{"compound": "C₈H₂₀N₆O₄S₂", "space_group": "P1̄", "method": "r2SCAN+rVV10", "enthalpy of formation [eV atom⁻¹]": -0.39}
{"compound": "Cs₃PmBi₂Te₆", "space_group": "C2/m", "method": "r2SCAN+rVV10", "enthalpy of formation [eV atom⁻¹]": -1.05}